DFT results

Within r2SCAN on HSE06 geometries, a chromium-for-gallium substitution in cubic gallium(III) phosphide (charge 0, spin 3/2, about C3v symmetry, nucleus: Cr with 4 P at 2.36 to 2.38 Å, part of the defect and with the most spin) (remark: transition-metal guests' couplings missed their lab check; the orbital term is left out, and may be large; in a test radical the isotropic part was over 25% off the all-electron value) is found to have an isotropic ⁵³Cr hyperfine coupling a of 3.82 MHz and an axial ⁵³Cr hyperfine coupling b (A∥ = a + 2b) of -3.91 MHz. A chromium-for-germanium substitution in argutite (germanium oxide) (charge +1, spin 1/2, about D2h symmetry, nucleus: Cr with 6 O at 1.84 to 1.88 Å, part of the defect and with the most spin) was studied in DFT-HSE06 (remark: transition-metal guests' couplings missed their lab check; the orbital term is left out, and may be large), where its isotropic ⁵³Cr hyperfine coupling a equals 29.7 MHz and its axial ⁵³Cr hyperfine coupling b (A∥ = a + 2b) equals 24.9 MHz. Within r2SCAN on HSE06 geometries, the chromium interstitial in diamond-cubic germanium (space group Fd-3m, #227) (at the measured lattice, charge +1, spin 5/2, about Td symmetry, nucleus: Cr with 10 Ge at 2.57 to 2.86 Å, part of the defect and with the most spin) (remark: transition-metal guests' couplings missed their lab check; the orbital term is left out, and may be large; in a test radical the isotropic part was over 25% off the all-electron value) is found to have an isotropic ⁵³Cr hyperfine coupling a of 9.29 MHz and an axial ⁵³Cr hyperfine coupling b (A∥ = a + 2b) of 0.00 MHz.